DFT results

BaSrCu4Si2 [P-6m2] / r2SCAN meta-GGA / average QTAIM charge of Ba: 1.14 e / average QTAIM charge of Sr: 1.35 e / average QTAIM charge of Cu: -0.37 e / average QTAIM charge of Si: -0.50 e